We ran r2SCANh on tetragonal indium monotelluride (I4/mcm, No. 140) (-1.6% biaxial strain in the (100) plane) and found that its energy difference ΔE with respect to the unstrained lattice is 2.831 meV/atom and its direction-averaged in-plane stress σip (positive for tension) is -0.861 GPa.
When Mn5Fe2Ni7 (P4/mmm, No. 123) (+3.6% biaxial strain in the (001) plane, other dimensions held) is calculated with SevenNet-l3i5 (machine-learned potential), the energy difference ΔE with respect to the unstrained lattice is 32.40 meV/atom and the direction-averaged in-plane stress σip (positive for tension) is 10.76 GPa.
We ran DFT-HSE06 on ordered MnAl1.5Ga1.5 (C222, No. 21) (+2.4% biaxial strain in the (001) plane, other dimensions held) (remark: doubtful) and found that its energy difference ΔE with respect to the unstrained lattice is 8.786 meV/atom and its direction-averaged in-plane stress σip (positive for tension) is 3.327 GPa.
When strontium nickelate (P6_3mc, No. 186) (-2.25% biaxial strain in the (11-20) plane) is calculated with PET-OMat-S (machine-learned potential), the energy difference ΔE with respect to the unstrained lattice is 7.200 meV/atom and the direction-averaged in-plane stress σip (positive for tension) is -4.278 GPa.